DFT results

Q: What does r²SCAN give for ThPb5K3F17 (No. 6)?
A: The density is 6.68 g/cm³, the energy above competing phases is 9 meV/atom and the cohesive energy is 4.49 eV/atom.

Task: estimate the r²SCAN result for TlInGaPb3 (P4/nmm).
Answer: density 9.93 g/cm³, energy above competing phases 41 meV/atom, cohesive energy 2.60 eV/atom and states at Fermi level 0.44 per eV per atom

Task: estimate the r²SCAN result for MgZn2Al3Sb3Te3 (Pmn21).
Answer: density 4.56 g/cm³ and cohesive energy 2.96 eV/atom

Task: estimate the r2SCAN+rVV10 result for Y4Se3S (I4/mmm).
Answer: density 5.64 g/cm³, energy above competing phases 19 meV/atom, cohesive energy 5.66 eV/atom and states at Fermi level 0.45 per eV per atom

Q: What does r²SCAN give for Al2O3 (No. 26)?
A: The density is 2.86 g/cm³ and the cohesive energy is 6.38 eV/atom.
In the lab, Al2O3 (phase not stated) shows a cohesive energy of 3076 kJ/mol (298.15 K, enthalpy of atomisation at 298 K). In the lab, Al2O3 (sapphire, R-3c) shows a density of 3.98 g/cm³ (293 K).

Q: What does r²SCAN give for AlY3N2 (No. 194)?
A: The density is 4.84 g/cm³, the energy above competing phases is 121 meV/atom, the cohesive energy is 5.61 eV/atom and the states at Fermi level is 0.34 per eV per atom.

Task: estimate the r²SCAN result for NaBC (No. 194).
Answer: density 2.68 g/cm³, energy above competing phases 24 meV/atom and cohesive energy 5.08 eV/atom

Q: What does r²SCAN give for LiBO2 (No. 166)?
A: The density is 2.02 g/cm³, the energy above competing phases is 252 meV/atom and the cohesive energy is 5.67 eV/atom.
Experiment gives LiBO2 (phase not stated) a density of 2.18 g/cm³ (298 K, monoclinic).